Calculated properties

r2SCAN+D3(BJ) gives a neutral gallium-on-molybdenum antisite defect in GaMoO4 (#109) (cell size N_atoms = 36) a cell spin magnetic moment of 3 μB and a largest on-site spin moment of 0.603 μB.

N12-SX gives a selenium dopant on a chlorine site (4-fold site) in LiRbCl2 (#63) (1 in every 24 substituted) a theoretical widest band gap in the vicinity of the Fermi level of 3.434 eV, a theoretical energy of the lowest unoccupied state relative to the highest occupied state of 1.380 eV, a cell spin magnetic moment of 1 μB and a largest on-site spin moment of 0.547 μB.

r²SCAN gives a strontium dopant on a potassium site (9-fold site) in K2HZnSbS4 (#2) (1 in every 8 substituted) (remark: doubtful: a missing or small moment may come from starting with too little spin, or none) a substitution energy E_sub of -0.30 eV.

GGA-PBEsol gives the (100) surface of NaBGeO4 (I-4) (9.6 Å film) a theoretical bandgap of 2.05 eV.

GGA-PBEsol gives a neutral rhodium-on-copper antisite defect (site 4 of 4) in Cu8Pt2Rh (#12) (supercell size: 33 atoms, reference: pure elements) an E_form of 0.36 eV.

HSE predicts that the (001) surface of GaTaO4 (C2/m) (12.8 Å film) has a theoretical direct gap Eg,dir of 5.545 eV.

HSE predicts that Te substituting for Br (next to 2 Ca and 1 Mn) in a sheet of Ca2MnBr6 (1 in 18) has a theoretical widest band gap in the vicinity of the Fermi level of 2.419 eV, a theoretical energy of the lowest unoccupied state relative to the highest occupied state of 1.165 eV, a cell spin magnetic moment of 14 μB and a largest on-site spin moment of 4.585 μB.

r²SCAN gives a boron dopant on a zinc site (site 2 of 3) in Zn3Hg2CdS6 (#156) (1 in every 9 substituted) an a of 3.954 Å, a c-axis length of 19.78 Å, a mean distance between the dopant and its 4 nearest neighbours of 2.007 Å and a volume change per atom of -1.296 %.